Calculated properties

compound	space group	theory	result
Mn3Ir4Ga	#47	r²SCAN	E_f -0.45 eV per atom
Ba2SrSb2	P4/mbm	r2SCAN+rVV10	ε2^inter(0.5 eV) 8.9; ε2^inter(0.75 eV) 5.9; ε2^inter(1 eV) 4.0; ε2^inter(1.25 eV) 4.8; ε2^inter(1.5 eV) 4.3; ε2^inter(2 eV) 6.2